Computed values

r2SCAN+rVV10 gives CsTl2BS3 (space group #11) an effective mass of electrons of 0.61 m₀. r2SCAN+rVV10 predicts that SrLaCuTe2S (space group #63) has an effective mass of electrons of 0.56 m₀. r2SCAN gives Ca3Al2P4 (space group #15) an effective mass of electrons of 0.86 m₀. r2SCAN+rVV10 predicts that K2NaYBr6 (space group #14) has an effective mass of electrons of 9.70 m₀. r2SCAN+rVV10 predicts that RbYCl4 (space group #15) has an effective mass of electrons of 6.00 m₀. r2SCAN+U gives K2FeGeO4 (space group #82) an effective mass of electrons of 0.45 m₀. r2SCAN+rVV10 gives rubidium tetrachloroplatinate (space group #123) an effective mass of electrons of 1.00 m₀. r2SCAN+rVV10 gives Sr2ScGaTe5 (space group #36) an effective mass of electrons of 0.33 m₀.